| formula | case | functional | remark | adsorption Gibbs free energy ΔG$_{ads}$(T, p) at T = 200 °C and p = 10 Pa, harmonic approximation [eV] | adsorption Gibbs free energy ΔG$_{ads}$(T, p) at T = 300 °C and p = 10 Pa, harmonic approximation [eV] | adsorption Gibbs free energy ΔG$_{ads}$(T, p) at T = 400 °C and p = 10 Pa, harmonic approximation [eV] |
|---|---|---|---|---|---|---|
| Ru(acac)3 adsorbed on Ru(10-11) | acac: acetylacetonate | r²SCAN+rVV10//rev-vdW-DF2 | the same calculation in rev-vdW-DF2 missed its lab check on binding energies; close to its periodic image, so may depend on the cell's size | -4.64 | -4.23 | -3.82 |
| BHCl$_2$/Mo(321) adsorption system | - | optB88-vdW//rev-vdW-DF2 | the same calculation in rev-vdW-DF2 missed its lab check on binding energies; some starts fell apart, so it may be short-lived | -1.12 | -0.86 | -0.60 |
| Mo((CH3)3CN)2(N(CH3)2)2 adsorbed on Si-terminated hexagonal MoSi2(10-11) | - | r²SCAN+rVV10//rev-vdW-DF2 | the same calculation in rev-vdW-DF2 missed its lab check on binding energies; some starts fell apart, so it may be short-lived | -0.76 | -0.35 | 0.05 |